First-principles data

| Compound | Symmetry | Theory | Density [g/cc] | Energy relative to competing phases [meV per atom] | E_coh per atom [eV/atom] |
|---|---|---|---|---|---|
| YBiO2Br2 | Pmma, orthorhombic | r2SCAN meta-GGA | 6.31 | 10 | 4.67 |